According to ωB97M-V//ωB97X-D3(BJ), gaseous Sn(nBu)Cl2 (name: butyldichlorotin) (remark: not checked against measurements) has an ionization energy without geometry relaxation of 8.41 eV, an IE_ad of 7.27 eV, a vertical first electron affinity of 2.36 eV, an adiabatic electron affinity EA_ad of 3.10 eV and a vertical detachment energy of the anion of 3.50 eV.